compound & case & functional & remark & result \\
\hline
4H-SiC & B_Si defect, 4H, hex. Si site, net charge -1, 1E+20 defects/cc, excl. free-carrier scattering, orientation avg. & PBEsol (partly with r²SCAN force constants) + T-matrix and Boltzmann transport & the same calculation in r2SCAN missed its lab check on dopants that give free carriers; the defect's scattering is probably a little low & lattice thermal conductivity at 300 K (free paths limited by boundaries to 20 nm) 28.1 W/(m K); lattice thermal conductivity at 300 K (free paths limited by boundaries to 100 nm) 75.1 W/(m K); lattice thermal conductivity at 300 K (free paths limited by boundaries to 1000 nm) 184 W/(m K) \\
gas-phase silylation Ti(N(CH3)2)2Cl2 + SiH4 → Ti(N(CH3)2)2(SiH3)Cl + HCl & - & ωB97X-D3(BJ) & - & Ti-Cl distance (reacting bond in the first reactant) 2.23 Å; Ti-Cl Mayer bond order (reacting bond in the first reactant) 1.03; Hirshfeld charge on the Ti in the first reactant 0.45 e; H-Si distance (reacting bond in the second reactant) 1.48 Å; H-Si Mayer bond order (reacting bond in the second reactant) 0.96 \\
polycrystalline CsCl-type IrAl interconnect line with 0.5 nm of nonconducting liner & aspect ratio of 2, T = 295 K, totally diffuse walls, grain length matching line width & LAK + a Boltzmann-Landauer line model & not checked against measurements; some of the line model's inputs missed their lab checks; the grain boundaries' resistance may not be converged & resistance per length (8 nm wide trench) 16500 Ω/μm; resistance per length (10 nm wide trench) 8030 Ω/μm; resistance per length (15 nm wide trench) 2250 Ω/μm; resistance per length (20 nm wide trench) 931 Ω/μm; resistance per length (50 nm wide trench) 60.9 Ω/μm \\
water interstitial (H2O or 2 OH) in a-InGaZnO4 (quench rate 3 K ps⁻¹) & at a site beside a void where it rests at charge 0 as two hydroxyls, with O bonded to In at 2.20 Å, In at 2.29 Å, In at 2.44 Å, and O bonded to Ga at 1.91 Å, Zn at 1.98 Å & DD-PBE0 & a learned potential made the glass; not checked against measurements, and a related check on crystals missed; one site in one model & energy as two hydroxyls less that as the whole molecule -0.52 eV \\
Al(CH3O)I2(ads) → AlI2(ads) + CH3O(ads) on Al3Ta(110) with Al termination & - & harmonic transition-state theory on r²SCAN+rVV10//rev-vdW-DF2 & the same calculation in rev-vdW-DF2 missed its lab check on barriers; a stray imaginary mode, so a lower structure may lie near & log10 of the forward rate constant in s⁻¹ (200 °C) 2.5; log10 of the forward rate constant in s⁻¹ (300 °C) 4.4; log10 of the forward rate constant in s⁻¹ (400 °C) 5.7; log10 of the backward rate constant in s⁻¹ (300 °C, per site at unit coverages) 10.9; log10 of the reaction probability per collision from the gas (300 °C) 0.0 \\
V_N in a TaN(001)/a-SiO2/TaN(001) stack with 4.0 extra O atoms per nm² & 4.4 Å deep in the electrode from interface 1, site with 6 Ta nearest neighbours, areal density 8.0×10¹³ cm⁻² & r²SCAN & one site in one model; not checked against measurements & formation energy at the electrode's Fermi level (against N2 molecules) 0.31 eV \\
amorphous In-Zn-O with In:Zn = 2:1 & In atom (neighbours O at 2.03, 2.05, 2.09, 2.18 and 2.30 Å; nearest metal In at 3.13 Å; 3.71 Å from the defect) at an O vacancy (charge +1; the missing O was bonded to 1 In and 2 Zn; nearest metals Zn at 1.8 Å, In at 2.1 Å, Zn at 2.5 Å, In at 3.5 Å and In at 3.5 Å) & LAK on r²SCAN geometries & not checked against measurements; a learned potential made the glass; the isotropic part lacks core polarization; this form is never the stable one in HSE06 & isotropic ¹¹⁵In hyperfine coupling -34.2 MHz; principal ¹¹⁵In hyperfine value (smallest in size) -33.1 MHz; principal ¹¹⁵In hyperfine value (middle in size) -33.5 MHz; principal ¹¹⁵In hyperfine value (largest in size) -35.9 MHz \\
amorphous In-Ga-O with In:Ga = 1:2 & Ga atom (bonded to 4 O; 3.65 Å from the defect) at an O vacancy (charge +2; the missing O was bonded to 1 In and 2 Ga; nearest metals Ga at 1.7 Å, Ga at 1.9 Å, In at 2.2 Å, In at 3.2 Å and Ga at 3.5 Å) & HSE06 on r²SCAN geometries & such values missed their lab check; a learned potential made the glass & quadrupole coupling C_Q of ⁷¹Ga -14.4 MHz \\
wurtzite AlN with Sc on an Al site paired with a vacant N site at the 180° domain wall on (21-30) & IDB*-type boundary kinked every 2½ cells, advancing by displacement of its kinks, defect in the +1 charge state occupying (0.333, 0.667, 0) and (0.667, 0.333, 0) of the non-polar parent structure's cell, 82 Å² of wall per defect & LDA on r²SCAN+rVV10 geometries & not checked against measurements & barrier for the same area of wall without the defect 0.976 eV \\
c-Si & Cd_Si defect, net charge 0, S = 1 spin state, roughly trigonal (C_3v) & HSE06 & the ground state is unsure & net spin on all the Cd atoms 0.25 electrons; net spin on all the Si atoms 1.75 electrons \\
Al-terminated θ-CuAl2(100) roughened by a half-monolayer strip of its own atoms between two straight steps & cut with its top layer 1.09 Å above the next (Al) layer, steps about 12.0 Å apart, 115 Å² surface cell & r²SCAN & not checked against measurements; the bare face reconstructs in this cell & fraction of reflected electrons that keep their in-plane wavevector 0.36; fraction of electrons reflected into another band 0.44 \\
gaseous ZnCpMe⁺ & doublet, rearranged, cation of: (cyclopentadienyl)(methyl)zinc & ωB97X-D3(BJ) & - & Hirshfeld charge on the Zn atom 0.59 e; Hirshfeld spin population on the Zn atom 0.02 \\
Si at the Rh(111)/TiN(111) coincidence interface with N-terminated TiN & one solute atom per 1.00 nm², with TiN strained -0.4% and -0.4% to fit a 16:13 surface-cell match at 13.9° rotation & PBEsol & the same calculation in r2SCAN missed its lab check; an idealized interface, with no sites tried inside the TiN & Rice-Wang change in the work of separation per solute atom (negative if embrittling) (solute on the Rh fracture surface) -0.48 eV \\
uncovered (111) face of iridium & surface Ir atom (bonded to 9 Ir, and to S of the adsorbate; 0.1 Å above the adsorbate-free surface's top heavy atom; one of 3 alike) beside reacted COS (split into CO (on Ir) and S (on Ir)), at a coverage of 0.98/nm² & r²SCAN ΔSCF on r²SCAN+rVV10 geometries & its lab check passed, but had no case like this; other products may be lower & core-level Ir 4f7/2 binding energy (from the Fermi level, calibrated to one measured line) 60.53 eV; core-level Ir 4f7/2 binding-energy shift (relative to the substrate's own line) -0.28 eV; initial-state part of the Ir 4f7/2 shift (relative to the substrate's own line) -0.35 eV; final-state (screening) part of the Ir 4f7/2 shift (relative to the substrate's own line) 0.07 eV \\
5-layer stack of WS2 in AbA BcB CbC BcB AbA stacking & stacking listed bottom to top, anions in uppercase & optB86b-vdW & not checked against measurements & mean electrostatic potential at layer 2's atoms minus layer 1's (from the bottom) -49.8 mV; mean electrostatic potential at layer 3's atoms minus layer 2's (from the bottom) -0.7 mV; mean electrostatic potential at layer 4's atoms minus layer 3's (from the bottom) 0.7 mV; mean electrostatic potential at layer 5's atoms minus layer 4's (from the bottom) 49.8 mV \\
uncovered (0001) face of ruthenium & C atom (in C4CrO4; bonded to O and Cr; one of 2 alike) of reacted Cr(CO)6 (split into C4CrO4 (on Ru) and 2 × CO (on Ru)), at a coverage of 0.99/nm² & r²SCAN+rVV10 & other products may be lower & bond length C-O 1.14 Å; bond length C-Cr 1.87 Å; height above the adsorbate-free surface's top heavy atom 3.5 Å \\